Mn4Pt3Ni (space group P4/mmm), constrained to the Mn4Co3Ni lattice; MACE-MPA-0 (machine-learned potential); minimum optical phonon frequency ω_min at the Γ point (imaginary modes negative): 93.61 cm^-1
Ni2AuSn (space group Fm-3m); GGA-PBEsol; minimum optical phonon frequency ω_min at the Γ point (imaginary modes negative): 135.3 cm^-1
Sn2ZrSe6 (space group R-3), -3.6% biaxial strain in the (0001) plane, other dimensions held; rVV10; minimum optical phonon frequency ω_min at the Γ point (imaginary modes negative): -36.26 cm^-1
SOCl2 (space group P2_1/m); PBEsol+D3 (remark: doubtful: it relaxed to a cell whose proportions differ from the given one's by over 8%); minimum optical phonon frequency ω_min at the Γ point (imaginary modes negative): 45.63 cm^-1
TaTi3Ge2 (space group I4mm); HSE; minimum optical phonon frequency ω_min at the Γ point (imaginary modes negative): 109.1 cm^-1
Cd3HgZn2Se6 (space group P3m1); GGA-PBEsol; minimum optical phonon frequency ω_min at the Γ point (imaginary modes negative): 19.85 cm^-1; direction-averaged lattice contribution to the thermal conductivity at 300 K: 2.103 W/m·K; phonon thermal conductivity perpendicular to the c-axis at 300 K: 2.433 W/m·K; orientation-averaged phonon thermal conductivity at 300 K for isotopically pure material: 2.130 W/m·K
AlPS4 (space group I-4), (001) biaxial strain, ε = +0.5%; GGA-PBEsol; minimum optical phonon frequency ω_min at the Γ point (imaginary modes negative): 100.9 cm^-1; direction-averaged lattice contribution to the thermal conductivity at 300 K: 5.682 W/m·K; phonon thermal conductivity perpendicular to the c-axis at 300 K: 5.320 W/m·K; phonon thermal conductivity along the c-axis at 300 K: 6.407 W/m·K; orientation-averaged phonon thermal conductivity at 300 K for isotopically pure material: 5.721 W/m·K
Ti3Sn (space group Pm-3m), +1% uniaxial strain along [111]; r²SCAN; minimum optical phonon frequency ω_min at the Γ point (imaginary modes negative): 158.4 cm^-1
Zn4SSe3 (space group I-42m), -1% axial strain in the [001] direction; GGA-PBEsol; minimum optical phonon frequency ω_min at the Γ point (imaginary modes negative): 71.48 cm^-1; mean electronic dielectric constant ε∞: 7.077; long-wavelength index of refraction (isotropic average): 2.660; linear birefringence (e-ray index minus o-ray index): -0.009
SnS2 (space group Fd-3m); GGA-PBEsol; minimum optical phonon frequency ω_min at the Γ point (imaginary modes negative): 57.55 cm^-1
V5Si (space group R-3m); r²SCAN (remark: doubtful: the cells may differ in a second way, such as a distortion that only some of them made, so their differences needn't come from the stated change); minimum optical phonon frequency ω_min at the Γ point (imaginary modes negative): 110.6 cm^-1
IrAg2Cu3 (space group P2/m); GGA-PBEsol; minimum optical phonon frequency ω_min at the Γ point (imaginary modes negative): 59.15 cm^-1
HfZrNiSi3 (space group Amm2); r²SCAN; minimum optical phonon frequency ω_min at the Γ point (imaginary modes negative): 105.8 cm^-1
AcSBr (space group P4/nmm); GGA-PBEsol; minimum optical phonon frequency ω_min at the Γ point (imaginary modes negative): 62.49 cm^-1; mean electronic dielectric constant ε∞: 5.027; long-wavelength index of refraction (isotropic average): 2.242; linear birefringence (e-ray index minus o-ray index): -0.096
MgCdSSe (space group P6_3mc); HSE; minimum optical phonon frequency ω_min at the Γ point (imaginary modes negative): 31.57 cm^-1
Sc2AgGa3 (space group Pmm2), at 12 GPa; GGA-PBEsol; minimum optical phonon frequency ω_min at the Γ point (imaginary modes negative): 86.19 cm^-1
wurtzite CdO, (10-10) biaxial strain, ε = +4.5%; DFT-LDA; minimum optical phonon frequency ω_min at the Γ point (imaginary modes negative): 48.60 cm^-1
Mg3Ga2O6 (space group R3m), (0001)-plane biaxial strain: -2.4%, cell clamped out of plane; r²SCAN; minimum optical phonon frequency ω_min at the Γ point (imaginary modes negative): 61.74 cm^-1; mean electronic dielectric constant ε∞: 3.254; long-wavelength index of refraction (isotropic average): 1.804; linear birefringence (e-ray index minus o-ray index): -0.044
Ta3AlC2 MAX phase, +1.5% axial strain in the [1-100] direction; PET-OMAD-S (machine-learned potential); minimum optical phonon frequency ω_min at the Γ point (imaginary modes negative): 48.13 cm^-1
chalcopyrite CdGeP2 (space group I-42d), (110) biaxial strain, ε = -3%; HSE; minimum optical phonon frequency ω_min at the Γ point (imaginary modes negative): 62.53 cm^-1
CuInSiS4 (space group I-4), (001) biaxial strain, ε = +0.5%; r²SCAN; minimum optical phonon frequency ω_min at the Γ point (imaginary modes negative): 84.21 cm^-1; mean electronic dielectric constant ε∞: 6.224; long-wavelength index of refraction (isotropic average): 2.495
AlCdPt2In2 (space group P-4m2), constrained to the MgCdPt2In2 lattice; PET-OMAD-S (machine-learned potential); minimum optical phonon frequency ω_min at the Γ point (imaginary modes negative): 68.86 cm^-1
SrIn5 (space group P6/mmm), +1.12% shear, axes [11-20] and [0001]; PET-MAD-S 1.6 (machine-learned potential); minimum optical phonon frequency ω_min at the Γ point (imaginary modes negative): 45.99 cm^-1
VTiSiC3 (space group P3m1), at 6 GPa; r²SCAN; minimum optical phonon frequency ω_min at the Γ point (imaginary modes negative): 102.3 cm^-1